At the DFT-r2SCAN level, an O atom (of a hydroxyl; neighbours Ga at 1.89 Å (which has 4 O), In at 2.16 Å (6 O); H at 1.010 Å; 1.01 Å from the defect) at interstitial H (charge -1; as a hydroxyl; nearest metals Ga at 2.3 Å, Zn at 2.6 Å, In at 2.8 Å, In at 2.8 Å and Zn at 2.9 Å) in low-density a-InGaZnO₄ (ρ = 5.53 g/cm³) (remark: not checked against measurements; a learned potential made the glass; it may ionize in a larger cell; metals trap two of the electrons, and in HSE06 such forms are almost never as stable as charge +1; includes a lasting rearrangement of the glass; without the cell's charged background, about 0.2 eV higher per unit of positive charge; with the core hole its sign may differ) shows an O 1s binding energy shift in the initial-state approximation, relative to the O mean in the pristine film of 0.80 eV and an initial-state O 1s core-level shift (CLS) from the same atom's binding energy in the pristine structure of 0.98 eV.